Simulation summary

With r²SCAN, we obtain for Ca1 Sr1 Te4 Zr1 in P2/m a net spin moment of 0.00 μB per atom.
With r2SCAN+rVV10, we obtain for Cd3 Hg2 S4 Se1 in I-4m2 a B0 of 59 GPa.
With r²SCAN, we obtain for Fe3 Mn2 O24 Sr4 Y4 Zr3 in P2_1/c a shear modulus G of 86 GPa and a Young's modulus of 221 GPa.
Calculations on ScB in I41/amd with r²SCAN yield a calculated bandgap energy of 0.00 eV.